Computed values

wurtzite AlN, Hf-for-Al substitution by HSE06 (remark: a lower state may be missing; this method missed its lab check on levels) → zero-phonon line for hole capture in charge state 0 4.94 eV, Franck–Condon shift for hole capture at charge 0 0.98 eV, average phonon energy ⟨ħω⟩ for hole trapping at a defect of charge 0 75 meV, Huang–Rhys factor (lower bound) for hole capture in the 0 charge state 13.2, classical barrier for nonradiative hole capture in charge state 0 3.98 eV, vertical emission energy for radiative hole capture by the 0 state 3.96 eV
PtAl₂ (space group Fm3̄m, No. 225), F trapped at a vacancy of Pt, nearest neighbors of F: 2 Al by r2SCAN (remark: rough, from a coarse k-mesh) → relaxation volume 6.3 Å3
gas-phase reaction Cu(acac)(C2H4) → Cu(acac) + C2H4, acac: acetylacetonato by r²SCAN-D4//PBE0-D3(BJ) (remark: this method missed its lab check) → reaction enthalpy for bond cleavage at 298 K 195.9 kJ/mol
TiN (space group Fm3̄m, No. 225), Fe diffusion via vacancies, substitutional on the N site, paired with V_N by PBEsol on r²SCAN geometries (remark: the same calculation in r2SCAN missed its lab check) → Q at fixed vacancy concentration 2.33 eV
single Mo adatom on a free-standing pristine InSe monolayer by rev-vdW-DF2 on r²SCAN+rVV10 geometries (remark: not checked against measurements; the top is a crossing of two electronic states; a trap on the path costs more to leave; the highest hop lies on one face, not in the crossing; assumes that the spin changes freely) → permeation barrier across the sheet, referenced to the landing site 0.09 eV
Mo(NH)(PF₃)₄ bound to the (001) face of β-Mo₂N terminated by both molybdenum and nitrogen by optB88-vdW//rev-vdW-DF2 (remark: the same calculation in rev-vdW-DF2 missed its lab check; some starts fell apart, so it may be short-lived) → formation energy relative to Mo(s), HF(g), PH₃(g), NH₃(g) and H₂(g) -10.78 eV
TaF5 (space group C2/m) by optB88-vdW//rev-vdW-DF2 (remark: not checked against measurements; has imaginary modes) → ΔfG at T = 200 °C, harmonic, referenced to Ta(s) + F₂(g) at p(F₂) = 1 bar -3.052 eV per atom, ΔfG at T = 300 °C, harmonic, referenced to Ta(s) + F₂(g) at p(F₂) = 1 bar -2.989 eV per atom, ΔfG at T = 400 °C, harmonic, referenced to Ta(s) + F₂(g) at p(F₂) = 1 bar -2.927 eV per atom
thermal ALD of NiSi₂ on Si-terminated NiSi₂(111) using Ni(CO)₄, SiCl₄ and H₂ in sequence, doses: 10 Pa for 2 s then 100 Pa for 10 s then 100 Pa for 10 s, with 5 s purges by a mean-field microkinetic model on r²SCAN+rVV10//rev-vdW-DF2 (worse than guessing on published processes) (remark: this model missed its lab check; growth from the precursor alone may be false; the model has no sink for the precursor's carbon, so any that stays limits growth; saturation is unsure, as dense layers rebuild the surface; no growth of NiSi2, with solid SiC favoured; that may be false, as this functional puts deposition too far uphill) → net Ni GPC at 100 °C 0.00 atoms/nm², net Si GPC at 100 °C 0.00 atoms/nm²